{"formula": "orthorhombic Cu₂MnSe₄", "sg": "Imma, no. 74", "xc": "DFT (r2SCAN)", "nearest-neighbour Cu–Se distance [Å]": 2.36, "nearest-neighbour Mn–Se distance [Å]": 2.47}
{"formula": "tetragonal AsLa₂Rh₄Sn₃", "sg": "P-4m2, no. 115", "xc": "DFT (r2SCAN)", "nearest-neighbour Rh–As distance [Å]": 2.56, "nearest-neighbour Rh–Sn distance [Å]": 2.56, "nearest-neighbour La–Sn distance [Å]": 3.37}
{"formula": "rhombohedral Co₄GaGeMn₂", "sg": "R-3m, no. 166", "xc": "DFT (r2SCAN)", "nearest-neighbour Co–Ge distance [Å]": 2.44, "nearest-neighbour Mn–Co distance [Å]": 2.44, "nearest-neighbour Co–Ga distance [Å]": 2.47}
{"formula": "monoclinic C₈H₁₅F₆N₂P", "sg": "P2₁/m, no. 11", "xc": "r2SCAN+rVV10", "nearest-neighbour C–H distance [Å]": 1.07, "nearest-neighbour C–N distance [Å]": 1.33, "nearest-neighbour P–F distance [Å]": 1.62}
{"formula": "monoclinic C₂H₆O₆P₂Pu", "sg": "P2₁/c, no. 14", "xc": "r2SCAN+rVV10", "nearest-neighbour H–C distance [Å]": 1.09, "nearest-neighbour P–O distance [Å]": 1.53, "nearest-neighbour Pu–O distance [Å]": 2.20}
{"formula": "NbPdAuZn", "sg": "P4mm", "xc": "DFT (r2SCAN)", "nearest-neighbour Pd–Zn distance [Å]": 2.63, "nearest-neighbour Au–Zn distance [Å]": 2.76, "nearest-neighbour Nb–Pd distance [Å]": 2.84}
{"formula": "hexagonal AlC₂Cr₃", "sg": "P6₃/mmc, no. 194", "xc": "DFT (r2SCAN)", "nearest-neighbour Cr–C distance [Å]": 1.97, "nearest-neighbour Cr–Al distance [Å]": 2.74}
{"formula": "Cs2TiF7", "sg": "C2/c", "xc": "DFT (r2SCAN)", "nearest-neighbour Ti–F distance [Å]": 1.87, "nearest-neighbour Cs–F distance [Å]": 2.94}